Calculated properties

According to binary-encounter-Bethe (BEB) theory on G0W0 levels//ωB97X-D3(BJ), gaseous MgF(OH) (name: fluoro(hydroxo)magnesium) (remark: not checked against measurements) has an electron energy at the ionization cross section maximum of 88 eV.
According to binary-encounter-Bethe (BEB) theory on G0W0 levels//ωB97X-D3(BJ), gaseous AsI (name: arsenic monoiodide) (remark: not checked against measurements) has an electron energy at the ionization cross section maximum of 51 eV.
At the binary-encounter-Bethe (BEB) theory on G0W0 levels//ωB97X-D3(BJ) level, gaseous Bi(NMe2) (name: (dimethylamido)bismuth) (remark: not checked against measurements; a ground state's spin is unsure) shows an electron energy at the ionization cross section maximum of 62 eV.
At the binary-encounter-Bethe (BEB) theory on G0W0 levels//ωB97X-D3(BJ) level, gaseous BMe2(NCO) (name: (isocyanato)dimethylborane) (remark: not checked against measurements) shows an electron energy at the ionization cross section maximum of 80 eV.